{"compound": "AlCu", "space_group": "P63/mmc", "system": "Au substituting for Cu, 25% Au", "method": "DFT-r2SCAN", "lattice constant a [Å]": 2.827, "lattice constant c [Å]": 8.180, "mean distance from the doped site to its 12 nearest neighbours [Å]": 2.797, "change in volume per atom [%]": 7.197}
{"compound": "CdAs2", "space_group": "I4122", "system": "Ga substituting for Cd, 1 in 8", "method": "DFT-r2SCAN", "lattice constant a [Å]": 7.998, "lattice constant c [Å]": 4.739, "mean distance from the doped site to its 4 nearest neighbours [Å]": 2.635, "change in volume per atom [%]": -0.774}
{"compound": "TaSnS4", "system": "Bi substituting for Ta in a sheet, 1 in 6", "method": "DFT-r2SCAN", "lattice constant a [Å]": 3.634, "lattice constant b [Å]": 6.461, "height between the outermost atoms [Å]": 3.232, "mean distance from the doped site to its 6 nearest neighbours [Å]": 2.768, "change in area per atom [%]": 1.810}
{"compound": "HfTi3Si8", "space_group": "C2", "system": "Ge substituting for Si (next to 2 Hf, 6 Si and 4 Ti), 1 in 24", "method": "DFT-PBEsol", "lattice constant a [Å]": 3.559, "lattice constant b [Å]": 13.67, "lattice constant c [Å]": 7.162, "mean distance from the doped site to its 12 nearest neighbours [Å]": 2.795, "change in volume per atom [%]": 0.486}
{"compound": "zinc-blende gallium bismide", "system": "Se_Bi, 12.5% Se", "method": "DFT-PBE", "lattice constant a [Å]": 6.420, "mean distance from the doped site to its 4 nearest neighbours [Å]": 2.729, "change in volume per atom [%]": -1.563}
{"compound": "Ga2CS", "space_group": "R3m", "method": "DFT-PBEsol", "lattice constant a [Å]": 3.468, "lattice constant c [Å]": 18.27}
{"compound": "Sn2S3Se", "space_group": "Ima2", "system": "Al substituting for Sn (next to 5 S and 1 Se), 1 in 8", "method": "DFT-PBE", "lattice constant a [Å]": 7.699, "lattice constant b [Å]": 10.63, "lattice constant c [Å]": 7.230, "mean distance from the doped site to its 6 nearest neighbours [Å]": 2.489, "change in volume per atom [%]": -2.746}
{"compound": "NaCl-type indium(II) selenide", "system": "Al_In, 1 in 16", "method": "DFT-PBE", "lattice constant a [Å]": 5.906, "mean distance from the doped site to its 6 nearest neighbours [Å]": 2.678, "change in volume per atom [%]": -0.733}
{"compound": "ordered KAg4Te1.5Se1.5", "space_group": "Pmm2", "method": "DFT-PBEsol", "lattice constant a [Å]": 4.289, "lattice constant b [Å]": 10.50, "lattice constant c [Å]": 8.681, "density [g/cm³]": 6.629, "mean distance to the nearest neighbour [Å]": 2.787, "mean distance from K to its 4 nearest neighbours [Å]": 3.439}
{"compound": "Ga5AlN6", "space_group": "Cm", "method": "DFT-PBEsol", "lattice constant a [Å]": 11.68, "lattice constant b [Å]": 3.170, "lattice constant c [Å]": 7.529, "density [g/cm³]": 5.674, "mean distance to the nearest neighbour [Å]": 1.927, "β of the conventional cell [°]": 105.2}
{"compound": "ordered Ga0.8Al0.2P", "space_group": "R3m", "method": "DFT-PBEsol", "lattice constant a [Å]": 3.851, "lattice constant c [Å]": 47.15, "density [g/cm³]": 3.791, "mean distance to the nearest neighbour [Å]": 2.356, "shortest distance between two atoms [Å]": 2.354}
{"compound": "CaCd3 intermetallic", "space_group": "Pm-3m", "method": "DFT-r2SCAN", "lattice constant a [Å]": 4.614}
{"compound": "2H-tantalum disulphide", "method": "PBE+D3(BJ)", "lattice constant a [Å]": 3.301, "lattice constant c [Å]": 12.02, "density [g/cm³]": 7.176, "mean distance to the nearest neighbour [Å]": 2.469, "mean spacing of the layers [Å]": 6.008, "experiment": "a = 3.316 Å (2H (C27)), density 6.86 g/cm³ (hexagonal)"}
{"compound": "In4Te2SeS", "space_group": "P3m1", "method": "PBE+D3(BJ)", "lattice constant a [Å]": 4.153, "lattice constant c [Å]": 16.92}
{"compound": "ordered Mg0.5Zn0.5O", "space_group": "R-3m", "system": "Li_Zn, 1 in 8", "method": "DFT-r2SCAN", "lattice constant a [Å]": 2.983, "lattice constant c [Å]": 29.26, "mean distance from the doped site to its 6 nearest neighbours [Å]": 2.144, "change in volume per atom [%]": -1.204}
{"compound": "SbNbS4", "space_group": "P2/m", "method": "PBE+D3(BJ)", "lattice constant a [Å]": 5.559, "lattice constant b [Å]": 3.554, "lattice constant c [Å]": 6.506, "density [g/cm³]": 4.433, "mean distance to the nearest neighbour [Å]": 2.493, "β of the conventional cell [°]": 91.89}
{"compound": "R8 germanium", "method": "DFT-PBE", "lattice constant a [Å]": 10.02, "lattice constant c [Å]": 5.971, "density [g/cm³]": 5.577, "mean distance to the nearest neighbour [Å]": 2.513, "shortest distance between two atoms other than H [Å]": 2.508, "experiment": "Ge (fcc, Fd-3m): density 5.32 g/cm³ (293 K)"}
{"compound": "yuanjiangite (AuSn)", "system": "Pd_Au, 25% Pd", "method": "DFT (LDA)", "lattice constant a [Å]": 4.203, "lattice constant c [Å]": 5.539, "mean distance from the doped site to its 8 nearest neighbours [Å]": 2.731, "change in volume per atom [%]": -3.888}
{"compound": "beta-Ga2Se3", "space_group": "Cc", "system": "Ge substituting for Ga (site 1 of 2), 8.33% Ge", "method": "DFT-r2SCAN", "lattice constant a [Å]": 6.743, "lattice constant b [Å]": 11.82, "lattice constant c [Å]": 6.714, "mean distance from the doped site to its 4 nearest neighbours [Å]": 2.544, "change in volume per atom [%]": 1.261}
{"compound": "yttrium oxytelluride", "space_group": "I4/mmm", "method": "DFT-PBEsol", "lattice constant a [Å]": 3.889, "lattice constant c [Å]": 12.30, "density [g/cm³]": 6.022, "mean distance to the nearest neighbour [Å]": 2.459, "mean distance from Te to its 22 nearest neighbours [Å]": 3.644}
{"compound": "NaBiS2", "space_group": "R-3m", "system": "Se substituting for S, 1 in 14", "method": "DFT-r2SCAN", "lattice constant a [Å]": 4.055, "lattice constant c [Å]": 20.32, "mean distance from the doped site to its 6 nearest neighbours [Å]": 2.946, "change in volume per atom [%]": 0.883}
{"compound": "potassium copper selenide (KCu4Se3)", "space_group": "P4/mmm", "system": "Hf_K, 1 in 4", "method": "DFT-r2SCAN", "lattice constant a [Å]": 3.880, "mean distance from the doped site to its 8 nearest neighbours [Å]": 3.030, "change in volume per atom [%]": -6.676}
{"compound": "HfGe2Si3N8", "space_group": "Pm", "method": "DFT-PBEsol", "lattice constant a [Å]": 7.826, "lattice constant b [Å]": 3.045, "lattice constant c [Å]": 7.835, "density [g/cm³]": 5.153, "mean distance to the nearest neighbour [Å]": 1.779, "β of the conventional cell [°]": 116.2}
{"compound": "Ge2SiN4", "space_group": "Imma", "system": "Bi_Ge (6-fold site), 1 in 8", "method": "DFT-PBEsol", "lattice constant a [Å]": 5.772, "lattice constant b [Å]": 5.844, "lattice constant c [Å]": 8.203, "mean distance from the doped site to its 6 nearest neighbours [Å]": 2.208, "change in volume per atom [%]": 5.507}